DFT results

CCrHfN (Cm)
functional: revTPSS
maximum site-projected spin moment: 2.188 μB

lead zirconium tin oxide (Pb2ZrSnO6) (P4mm)
functional: GGA-PBE
calculated density: 8.198 g cm⁻³
mean nearest-neighbour distance: 2.159 angstrom
unit-cell parameter a: 5.864 angstrom
length of lattice vector c: 4.244 angstrom
closest interatomic contact involving lead: 2.608 angstrom

cesium scandium indium fluoride (Cs2ScInF6) (Fm-3m)
functional: GGA-PBE
calculated lowest direct band-gap energy E_dir: 4.336 eV

Ga13Ge2 (R-3m)
functional: r²SCAN
V/N: 23.3 Å^3/atom

B3N4Sc (Imm2), at 3 GPa
functional: mBJ
calculated lowest direct band-gap energy E_dir: 2.370 eV

In6N5P (P3m1)
functional: PET-OMAD-S (machine-learned potential)
ΔEf: 0.03 eV atom⁻¹

intermetallic TiNbAl2 (Pmmm)
functional: GGA-PBE
V/N: 16.5 Å^3/atom

ordered WGe0.5Si1.5 (Amm2)
functional: SevenNet-0 (machine-learned potential)
ΔEf: -0.30 eV atom⁻¹

tungsten hafnium oxide (WHf3O8) (Cmmm), with the lattice vectors of WTi3O8
functional: GGA-PBE
remark: doubtful
DOS near EF (about ±0.4 eV): 0.414 states/eV per atom

ordered Hf0.75Ti0.25O2 (Immm), +2.25% biaxial (001) strain at constant perpendicular cell length
functional: GGA-PBE
directionally averaged hole effective mass (harmonic mean): 2.011 m₀

magnesium cadmium sulfide (MgCd2S3) (P3m1)
functional: WC
remark: doubtful: it includes the strain energy of another functional's geometry
ΔEf: -0.90 eV atom⁻¹

A15 SnTa3, +2.4% biaxial (001) strain at constant perpendicular cell length
functional: GGA-PBEsol
mean nearest-neighbour distance: 2.729 angstrom
shortest Ta–neighbor distance in the first coordination shell: 2.632 angstrom
first-shell Ta bond distance (max.): 3.295 angstrom